First-principles data

* baddeleyite (ZrO₂), Al–N defect pair (Al(Zr)–N(O)), charge +1, spin 1/2, on the O site with 3 Zr at a mean 2.09 Å, about C1 symmetry, nucleus: Zr with 7 O at 2.01 to 2.37 Å, 2.97 Å from the atom with the most spin: DD-PBE0 on HSE06 geometries (remark: this charge is never the stable one) quadrupolar coupling constant of ⁹¹Zr -39.0 MHz, site spin magnetisation (Voronoi-cell integration) 0.005 electrons